Computed values

A surface Al atom (bonded to 6 O; 1.7 Å below the adsorbate-free surface's top heavy atom) beside reacted HCl (split into Cl (on Al) and H (on O)) on OH-terminated α-Al2O3(1-102) with terminal and bridging OH densities of 4.1 and 4.1 nm⁻², respectively (surface concentration Γ = 0.82 nm⁻²) was studied in r²SCAN on r²SCAN+rVV10 geometries (remark: other products may be lower), where its Al Bader charge (ground state) equals 2.51 e and its Bader charge of Al with the core hole (hole charge included) equals 2.97 e. A surface Al atom (bonded to F and 3 N; 1.8 Å below the adsorbate-free surface's top heavy atom) beside reacted ZnEt2 (split into C2H5Zn (on F) and C2H5 (on Al)) on AlN(0001), with three F for every four top Al atoms (coverage 1.00 per nm²) was studied in r²SCAN on r²SCAN+rVV10 geometries (remark: the slab has an unscreened polarization field; other products may be lower), where its Al Bader charge (ground state) equals 2.43 e and its Bader charge of Al with the core hole (hole charge included) equals 2.77 e.